Compound  System  Theory  Remark  Result
amorphous Al2O3 with 7.2 OH per nm²  reaction [C6H6N]* + MoCp2H2 → H* + [C6H6N]MoH(C5H5)2 (MoCp2H2 = bis(cyclopentadienyl)dihydridomolybdenum) at a full inhibitor layer of aniline (bound by aniline + OH* → C6H6N* + H2O; 4.5 per nm²), less one molecule per cell,, 1.11 nm² cell  optB88-vdW//r2SCAN+rVV10  not checked against measurements; from a constrained structure, not a true saddle; one patch of a glass that a learned potential made; the slab has a lower form  apparent activation energy relative to the separated reactants 2.07 eV; E_a from the adsorbed state 2.90 eV
amorphous SiO2 with 4.1 OH/nm²  reaction Ru(tmm)(CO)3 → Ru(tmm)(CO)2* + CO (Ru(tmm)(CO)3 = tricarbonyl(trimethylenemethane)ruthenium) at a full inhibitor layer of benzotriazole (bound by benzotriazole + OH* → C6H4N3* + H2O; 2.1 per nm²), supercell area of 1.45 nm²  ωB97M-V//r2SCAN+rVV10  not checked against measurements; an unconfirmed saddle; one patch of a glass that a learned potential made; the slab has a lower form  apparent activation energy relative to the separated reactants 1.17 eV; E_a from the adsorbed state 2.04 eV; transition-state energy difference between the inhibited and uninhibited surfaces (inhibited − uninhibited, each at its best site) 0.33 eV
bare Ru(0001)  reaction [C3H8N]* + HfCp(NMe2)3 → NMe2* + [C3H8N]Hf(C5H5)(NMe2)2* (HfCp(NMe2)3 = (cyclopentadienyl)tris(dimethylamido)hafnium) at a full inhibitor layer of trimethylamine (bound by NMe3 → C3H8N* + ½ H2; 3.2 per nm²), 1.57 nm² cell  optB88-vdW//r2SCAN+rVV10  not checked against measurements; an unconfirmed saddle  apparent activation energy relative to the separated reactants 1.42 eV; E_a from the adsorbed state 2.41 eV
W (110), bare  reaction [C6H5N]H* + Ta(NtBu)(NMe2)3 → [C6H5N]Ta(NtBu)(NMe2)2* + HNMe2 (Ta(NtBu)(NMe2)3 = (tert-butylimido)tris(dimethylamido)tantalum) at a full inhibitor layer of aniline (bound by aniline → C6H6N* + ½ H2; 2.0 per nm²), supercell area of 1.48 nm²  r2SCAN+rVV10  not checked against measurements  apparent activation energy relative to the separated reactants -0.26 eV; E_a from the adsorbed state 0.89 eV; reaction energy from the separated reactants to the adsorbed products -1.52 eV; reaction energy from the separated reactants to the separated products -1.02 eV
a-Si3N4 with 4.3 NH2/nm² and 4.3 NH/nm²  reaction N-H* + HfCp(NMe2)3 → N-Hf(C5H5)(NMe2)2* + HNMe2 (HfCp(NMe2)3 = (cyclopentadienyl)tris(dimethylamido)hafnium) at a full inhibitor layer of hexafluoroacetylacetone (enol) (bound by Hhfac + NH2* → C5HO2F6* + NH3; 1.7 per nm²), less one molecule per cell,, supercell area of 1.16 nm²  HSE06-D3(BJ)//r2SCAN+rVV10  not checked against measurements; its edge-sharing tetrahedra may be unusually reactive; one patch of a glass that a learned potential made; the slab has a lower form  apparent activation energy relative to the separated reactants -0.45 eV; E_a from the adsorbed state 0.69 eV; transition-state energy difference between the inhibited and uninhibited surfaces (inhibited − uninhibited, each at its best site) 0.14 eV; reaction energy from the separated reactants to the adsorbed products -1.09 eV; reaction energy from the separated reactants to the separated products -0.80 eV
amorphous HfO2 with 6.7 OH/nm²  reaction O-H* + HfCp2Me2 → O-Hf(C5H5)2Me* + CH4 (HfCp2Me2 = bis(cyclopentadienyl)dimethylhafnium) at a full inhibitor layer of acetylacetone (enol) (bound by Hacac + OH* → C5H7O2* + H2O; 3.3 per nm²), supercell area of 1.19 nm²  r2SCAN+rVV10  not checked against measurements; a surface atom is drawn up, over an unknown barrier; an unconfirmed saddle; one patch of a glass that a learned potential made  apparent activation energy relative to the separated reactants 1.79 eV; E_a from the adsorbed state 2.42 eV; transition-state energy difference between the inhibited and uninhibited surfaces (inhibited − uninhibited, each at its best site) 2.22 eV
amorphous TiO2 with 4.1 OH/nm²  reaction O-H* + HfCl4 → O-HfCl3* + HCl at a full inhibitor layer of pyridine (bound by pyridine + H* → C5H6N*; 1.4 per nm²), less one molecule per cell,, supercell area of 1.46 nm²  ωB97M-V//r2SCAN+rVV10  not checked against measurements; one patch of a glass that a learned potential made  apparent activation energy relative to the separated reactants -1.06 eV; E_a from the adsorbed state 1.48 eV; transition-state energy difference between the inhibited and uninhibited surfaces (inhibited − uninhibited, each at its best site) 0.38 eV; reaction energy from the separated reactants to the adsorbed products -1.28 eV; reaction energy from the separated reactants to the separated products -0.92 eV
Cu (111), bare  reaction [C2H5O]* + Hf(NEtMe)4 → NEtMe* + [C2H5O]Hf(NEtMe)3 (Hf(NEtMe)4 = tetrakis(ethylmethylamido)hafnium) at a full inhibitor layer of ethanol (bound by EtOH → C2H5O* + ½ H2; 4.7 per nm²), supercell area of 1.48 nm²  rev-vdW-DF2//r2SCAN+rVV10  not checked against measurements; from a constrained structure, not a true saddle  apparent activation energy relative to the separated reactants 0.47 eV; E_a from the adsorbed state 1.11 eV
clean (100) surface of TiN  reaction [C5H7O2]* + Ru(C6H6)(chd) → [C5H7O2]Ru(C6H6)* + chd (Ru(C6H6)(chd) = (benzene)(1,3-cyclohexadiene)ruthenium) at a full inhibitor layer of acetylacetone (enol) (bound by Hacac → C5H7O2* + ½ H2; 3.4 per nm²), less one molecule per cell,, supercell area of 1.78 nm²  r2SCAN+rVV10  not checked against measurements; a higher saddle may lie on the way; from a constrained structure, not a true saddle  apparent activation energy relative to the separated reactants 2.50 eV
Mo (110), bare  reaction SiH2(NEt2)2 → SiH(NEt2)2* + H* (SiH2(NEt2)2 = bis(diethylamino)silane) at a full inhibitor layer of (dimethylamino)trimethylsilane (bound by SiMe3(NMe2) → SiC5H14N* + ½ H2; 2.0 per nm²), less one molecule per cell,, supercell area of 1.54 nm²  optB88-vdW//r2SCAN+rVV10  not checked against measurements  apparent activation energy relative to the separated reactants -3.01 eV; E_a from the adsorbed state 0.11 eV; reaction energy from the separated reactants to the adsorbed products -3.36 eV
PSG with a 1:8 P:Si atomic ratio (modeled as Si32P4O74)  reaction Si-O + H2 → Si-H + H-O of one molecule with one Si-O bond, minimum over the sampled bonds of this type  r2SCAN+rVV10  barely checked against measurements; the glass is a bond-switching model; probably about 0.2 eV too low, to judge by coupled cluster on molecules  saddle-point energy (isolated molecule + pristine glass taken as zero) 2.01 eV